Computed values

| compound | system | theory | remark | lg(k_rev/s⁻¹), T = 250 °C |
|---|---|---|---|---|
| bare W(110) | reaction Hf(NMe2)4 → C8H23HfN4* + H* (by C-H scission; Hf(NMe2)4 = tetrakis(dimethylamido)hafnium) at a full inhibitor layer of hexafluoroacetylacetone (enol) (bound by Hhfac → C5HO2F6* + ½ H2; 2.0 per nm²), 1.48 nm² cell, gas at 10 Pa | transition-state theory on optB88-vdW//r2SCAN+rVV10 | not checked against measurements; a product has no bond to the surface, and might desorb; the inhibitors move aside, over an unknown barrier; with estimated vibrations | 3.8 |